r²SCAN gives BiBa4TeO (space group P2_1/m, #11) a density of states within about 0.4 eV of the Fermi level of 0.673 states/eV per atom.
HSEsol gives IrRhZnSi (space group F-43m) a calculated band gap of 0.00 eV.
SCAN predicts that a neutral Mg-on-Zn antisite in Mg2CoZn3 (space group R-3m) (24-atom cell) has a density of states within about 0.4 eV of the Fermi level of 0.451 states/eV per atom.
r²SCAN predicts that the CoSi (100) surface (space group P2_1/c, #14) (7.6 Å thick) has a mean distance to the nearest neighbour of 2.255 Å, a distance between the film's outermost nuclei of 5.856 Å and a shortest distance between two atoms of 2.222 Å.